First-principles data

We ran PBEsol (partly with r2SCAN force constants) + T-matrix and Boltzmann transport on chromium on the silicon site (CrSi) in 4H-SiC (polytype 4H, site Si(h), charge state 0, 2 unpaired e⁻, defect conc. 1E20/cm³, avg. over directions) (remark: the same calculation in r2SCAN missed its lab check; leaves out scattering by the defect's spin or reorientation; from a small supercell, whose images affect the defect strongly) and found that its κL (300 K, defect mass perturbation only) is 296 W m⁻¹ K⁻¹ and its LTC at room temperature with the defect modelled solely by changes in interatomic force constants is 316 W m⁻¹ K⁻¹.